Computed values

We ran HSE06 on BBaCuSe$_{3}$ in C2/m and found that its computed smallest valence-to-conduction band gap at the same k-point is 1.813 eV.

When a (101)-oriented film of PtSi (about 8 Å thick, with Ni for the outermost Pt) is calculated with HSE06 (remark: doubtful), the computed energy gap is 0.29 eV.